* AlFe2Mn in I4/mmm: AM05+SOC net moment 0.00 μB/atom; vs expt.: AlFe2Mn (L2_1, Fm-3m): saturation moment per atom = 0.395 μB
* FeMn4Ni4Pt in P4mm: optB88-vdW net moment 1.95 μB/atom
* Ba3CaO8Rh2 in P-3m1: HSE06 net moment 0.14 μB/atom
* B4CoMn7 in Amm2, fixed CoNi7B4 cell: r2SCAN (remark: doubtful) net moment 0.69 μB/atom
* CoFe3Ni7Pt in Pmmm: r²SCAN+rVV10 net moment 1.38 μB/atom
* MgO4V2 in Cmcm, ferromagnetic configuration: BEEF-vdW net moment 0.50 μB/atom
* TiCoGe in P-62m: PBEsol+SOC (remark: doubtful: the result may owe much to the strain of another method's geometry) net moment 0.12 μB/atom
* Co2Mn3Ni4Pt3 in P2/m, +3.38% shear, axes [100] and [010]: r2SCAN net moment 1.56 μB/atom
* I6VZr in P-31m: r²SCAN+rVV10 net moment 0.38 μB/atom
* Cl6CsNiRh in P-31m: r2SCAN net moment 0.22 μB/atom
* iron(II) pyrophosphate (Fe2P2O7) in C2/m, +1% strain applied along the [010] axis: TPSS net moment 0.73 μB/atom
* EuRh2 in Fd-3m, -1.2% (001) biaxial strain: WC net moment 2.11 μB/atom
* Al3FeZr2 in P63/mmc: PBEsol (remark: not the ground state; doubtful) net moment 0.10 μB/atom
* HgNiPt4 in P4/mmm: AM05+SOC net moment 0.18 μB/atom
* CoRh2 in C2/m: BEEF-vdW net moment 0.95 μB/atom
* cubic ZrCuF6 in Fm-3m: PBEsol+SOC net moment 0.12 μB/atom